Simulation summary

compound & case & method & remark & ΔE_rem (minimum over sites found, any ligands supplied by the surface) [eV] \\
\hline
HF-adsorbed a-InGaZnO₄ (1.7 HF/nm², initially bare surface) & removal of one surface atom as H2O(g), A = 1.16 nm² per surface cell & HSE06//r²SCAN+rVV10 & not checked against measurements; a rebuilt layer, which a real surface needn't reach; an upper bound; one patch of a glass that a learned potential made & 2.72 \\
N/Al(110) with 8.9 N atoms nm⁻² adsorbed on the originally clean surface & removal of one surface atom as Al(g), A = 0.90 nm² per surface cell & RPBE//r²SCAN+rVV10 & not checked against measurements; a rebuilt layer, which a real surface needn't reach; an upper bound & 3.36 \\
GaN(0001) (0.75 ML OH and 0.25 ML H₂O filling the Ga top sites) + 5.7 HCl adsorbed per nm² & removal of one surface atom as NH3(g), A = 1.05 nm² per surface cell & rev-vdW-DF2//r²SCAN+rVV10 & not checked against measurements; a rebuilt layer, which a real surface needn't reach; an upper bound; the polar slab has an unscreened field; the starting surface has a lower form & 1.16 \\
initially bare monoclinic HfO2(-111), after adsorbing 3.1 HF per nm² & removal of one surface atom as H2O(g), 1.31 nm² cell & rev-vdW-DF2//r²SCAN+rVV10 & not checked against measurements; a rebuilt layer, which a real surface needn't reach; an upper bound & 1.38 \\
H-saturated Si(110) (one H bonded to each top Si atom) after 3.2 H per nm² has been adsorbed & removal of one surface atom as SiH4(g), A = 1.25 nm² per surface cell & HSE06//r²SCAN+rVV10 & not checked against measurements; a rebuilt layer, which a real surface needn't reach; an upper bound & 1.73 \\
(101̄0)-oriented wurtzite ZnO with 1.5 HF/nm² adsorbed on a previously adsorbate-free surface & removal of one surface atom as H2O(g), A = 1.34 nm² per surface cell & RPBE//r²SCAN+rVV10 & not checked against measurements; an upper bound & 1.42 \\
initially bare α-quartz SiO2(0001), closed by siloxane bridges, after adsorbing 7.0 HBr per nm² & removal of one surface atom as H2O(g), 1.44 nm² cell & HSE06//r²SCAN+rVV10 & not checked against measurements; a rebuilt layer, which a real surface needn't reach; an upper bound & 0.48 \\
initially bare bixbyite In2O3(111), after adsorbing 6.8 HF per nm² & removal of one surface atom as H2O(g), 1.78 nm² cell & r²SCAN+rVV10 & not checked against measurements; a rebuilt layer, which a real surface needn't reach; an upper bound & 1.10 \\